Calculated properties

When (001)-oriented polar orthorhombic ZrO2 (space group Pca2_1) between short-circuited (110)-oriented molybdenum electrodes (8 cation planes thick, bcc Mo strained to fit the film, abrupt single-domain model, polarization counted from cubic fluorite, with 1/2 O added and 1/2 H added for each outermost cation at its top interface, polarized toward the top interface, planes counted from the interface that the polarization points away from) is calculated with r²SCAN+rVV10 (remark: not checked against measurements), the out-of-plane polar cation–anion displacement δz in cation plane 2 is 0.27 Å, the out-of-plane polar cation–anion displacement δz in cation plane 3 is 0.28 Å, the out-of-plane polar cation–anion displacement δz in cation plane 4 is 0.28 Å, the out-of-plane polar cation–anion displacement δz in cation plane 5 is 0.28 Å, the out-of-plane polar cation–anion displacement δz in cation plane 6 is 0.28 Å and the out-of-plane polar cation–anion displacement δz in cation plane 7 is 0.29 Å.
When a shorted capacitor of polar (Pca21) Hf0.5Zr0.5O2 (001) between Ti-ended TiN(111) electrodes (8 cation planes thick, ordered alloy, rock-salt TiN strained to fit the film, abrupt single-domain model, polarization counted from cubic fluorite, polarized from bottom to top, with one added O atom between cation planes 6 and 7 from the bottom, one per 79 Å², neutral cell, planes counted from the interface that the polarization points away from) is calculated with r²SCAN+rVV10 (remark: not checked against measurements; the film became distorted at an interface), the out-of-plane polar cation–anion displacement δz in cation plane 2 is 0.26 Å, the out-of-plane polar cation–anion displacement δz in cation plane 3 is 0.27 Å, the out-of-plane polar cation–anion displacement δz in cation plane 4 is 0.27 Å, the out-of-plane polar cation–anion displacement δz in cation plane 5 is 0.28 Å, the out-of-plane polar cation–anion displacement δz in cation plane 6 is 0.28 Å and the out-of-plane polar cation–anion displacement δz in cation plane 7 is 0.17 Å.